Simulation summary

When diffusion of silicon along the Σ3 (111)[1-10] symmetrical tilt grain boundary in face-centered cubic aluminum is calculated with RPBE (remark: the same calculation in r2SCAN missed its lab check), the migration barrier of the Si_Al–V_Al complex in the [1-10] direction is 0.51 eV, the migration barrier of the Si_Al–V_Al complex in the [11-2] direction is 0.51 eV, the migration energy of the Si interstitial or interstitialcy along [1-10] is 0.20 eV and the migration energy of the Si interstitial or interstitialcy along [11-2] is 0.20 eV.